HSE06@PBE gives orthorhombic InNbO$_{4}$ (indium niobate) (space group Cmmm) (+3.6% biaxial strain in the (010) plane, other dimensions held) a calculated E$_{gap}$ of 3.75 eV.

DFT-r2SCAN gives cubic strontium fluoride (-0.5% biaxial strain in the (110) plane) a calculated E$_{gap}$ of 7.62 eV.

DFT-PBEsol predicts that YSc2In2N5 (space group Imm2) (+1% biaxial strain in the (001) plane) has a calculated E$_{gap}$ of 1.00 eV.

DFT-PBE gives trigonal AlAs$_{3}$GaIn (space group P3m1) (remark: doubtful: the gap is so narrow that the bands may be crossed or inverted) a calculated E$_{gap}$ of 0.04 eV.

DFT-r2SCAN gives monoclinic Ru$_{2}$Si$_{4}$TaTi (space group P2/m) (on the lattice of TiTaNi2Si4) a calculated E$_{gap}$ of 0.00 eV.

DFT-HSE06 gives rhombohedral ordered MgS$_{0.5}$Se$_{0.5}$ (space group R3m) a calculated E$_{gap}$ of 3.62 eV.

DFT-HSE06 gives Mg2CrMoO8 (space group Amm2) (-1.5% uniaxial strain along [100]) (remark: doubtful: the run may have ended in a false, metastable or unconverged electronic or spin state) a calculated E$_{gap}$ of 3.90 eV.

DFT-PBEsol predicts that monoclinic AlLi$_{2}$NiO$_{4}$ (space group C2/m) (-3% biaxial strain in the (001) plane) has a calculated E$_{gap}$ of 0.00 eV.

PBEsol0 gives rhombohedral ClCuLaSb (space group R3m) a calculated E$_{gap}$ of 2.89 eV.

DFT (LDA) predicts that β-AuTi$_{3}$ (-0.8% biaxial strain in the (001) plane) has a calculated E$_{gap}$ of 0.00 eV. When unstrained AuTi3 (A15, Pm-3n) is measured, the band gap is 0 eV (a metal, no gap).

HSE06@PBE predicts that tetragonal ordered In$_{0.125}$Al$_{0.875}$N (space group P4/mmm) has a calculated E$_{gap}$ of 3.59 eV.

DFT-PBE gives Hg4ZnSe5 (space group R3m) (+2% uniaxial strain along [0001]) a calculated E$_{gap}$ of 0.00 eV.